{"formula": "Hf2PdSi2", "sg": "C2/m", "case": "(010) face, thickness t = 7.8 Å", "xc": "HSE06", "remark": "doubtful: it includes the strain energy of another functional's geometry", "surface energy per unit area [J/m2]": 2.42}
{"formula": "Fe2HfSi2", "sg": "Pbcm", "case": "(010) face, thickness t = 6.9 Å", "xc": "PBEsol", "remark": "doubtful", "calculated VBM–CBM gap [eV]": 0.00}
{"formula": "CaCuAs", "sg": "P-6m2", "case": "(11-20) face, thickness t = 8.1 Å", "xc": "r2SCAN", "conduction band minimum below the vacuum level [eV]": 3.48}
{"formula": "SrPb2Te3", "sg": "C2/m", "xc": "HSE06", "calculated VBM–CBM gap [eV]": 1.71}
{"formula": "TiTaRuAl5", "sg": "P4/mmm", "case": "H_{i}^0 center, supercell size: 32 atoms, reference: pure elements", "xc": "MACE-MPA-0 (machine-learned potential)", "E_form [eV]": -0.07}
{"formula": "KCd2F5", "sg": "Immm", "xc": "HSE06", "calculated VBM–CBM gap [eV]": 5.45}
{"formula": "MoSi2-type Ti2Pd", "sg": "I4/mmm", "case": "(101) surface, 8.8 Å film", "xc": "HSE06", "electron work function [eV]": 3.21}
{"formula": "Mg2C3", "sg": "C2/m", "xc": "evGW0@r²SCAN", "calculated largest spacing between adjacent energy levels near the Fermi level [eV]": 2.801, "calculated E_gap (HOMO-LUMO) [eV]": 2.801}
{"formula": "NaMg2AlSeS3", "sg": "Cm", "xc": "HSE06", "calculated VBM–CBM gap [eV]": 4.11}
{"formula": "InAl3P4", "sg": "Pmm2", "xc": "r2SCAN", "density [g/cm³]": 3.065, "average nearest-neighbor distance [Å]": 2.387, "lattice parameter a [Å]": 3.940, "b lattice parameter [Å]": 7.890, "c [Å]": 5.572, "mean bond length at the P site for 4-fold coordination [Å]": 2.416}
{"formula": "In2GeSTe2", "sg": "I4mm", "xc": "MACE-MPA-0 (machine-learned potential)", "V/N [Å3/atom]": 27.9}
{"formula": "Fe5Pt", "sg": "R-3m", "case": "(11-20) face, thickness t = 3.9 Å", "xc": "PBEsol", "remark": "not the ground state", "surface energy per unit area [J/m2]": 1.36}
{"formula": "SrMg5SeS5", "sg": "P1", "xc": "GLLB-SC", "remark": "doubtful", "effective mass of electrons [m0]": 0.50}
{"formula": "beta-MoGe2", "case": "Y_{Mo} center, substituted fraction x = 1/9", "xc": "r2SCAN", "DOS near E_F (about ±0.4 eV) [states/eV per atom]": 0.276}
{"formula": "SrPbCuO3", "sg": "C2/c", "xc": "r2SCAN", "formation energy [eV per atom]": -1.63}
{"formula": "Ir3Ge", "sg": "I4/mcm", "xc": "PET-OMat-S (machine-learned potential)", "V/N [Å3/atom]": 14.6}
{"formula": "Cu2HgSiSe2Te2", "sg": "Fmm2", "xc": "PBEsol", "lowest optical phonon frequency at Γ (imaginary shown as negative) [cm-1]": 26.96}
{"formula": "Ga2SSeTe", "sg": "Cm", "case": "Cl_{Se} center, substituted fraction x = 1/6", "xc": "r2SCAN", "lattice parameter a [Å]": 12.74, "b lattice parameter [Å]": 4.010, "c [Å]": 5.782, "average distance from the dopant site to its 2 nearest neighbors [Å]": 2.386, "relative change in mean atomic volume [%]": 1.382}
{"formula": "WMo3Se8", "sg": "P-6m2", "xc": "HSE06+D3(BJ)", "calculated largest spacing between adjacent energy levels near the Fermi level [eV]": 1.105, "calculated E_gap (HOMO-LUMO) [eV]": 1.105}
{"formula": "MnPt3", "sg": "P63/mmc", "xc": "PBEsol", "DOS near E_F (about ±0.4 eV) [states/eV per atom]": 1.016, "spin polarization ratio near the Fermi energy [%]": 29.66, "largest local magnetic moment (spin contribution) [μ_B]": 3.753, "measured": "MnPt3 (Pm-3m): ordered moment 3.72 μB (for Mn, Mn site, incompletely ordered alloy, polarized neutron diffraction)"}
{"formula": "B2 DyCd", "xc": "PBEsol", "calculated VBM–CBM gap [eV]": 0.00}
{"formula": "beta-MoSi2", "case": "Sn_{Si} center, substituted fraction x = 1/18", "xc": "WC", "remark": "doubtful: it includes the strain energy of another functional's geometry", "substitution energy [eV]": 1.93}
{"formula": "ZrS2Br2", "sg": "P-1", "xc": "PET-OMAD-S+D3(BJ) (machine-learned potential)", "remark": "without LO-TO splitting", "highest optical phonon frequency at Γ [cm-1]": 542}
{"formula": "MnRh3Ga2", "sg": "P2/m", "xc": "r2SCAN", "DOS near E_F (about ±0.4 eV) [states/eV per atom]": 0.276, "spin polarization ratio near the Fermi energy [%]": 26.37, "largest local magnetic moment (spin contribution) [μ_B]": 4.041}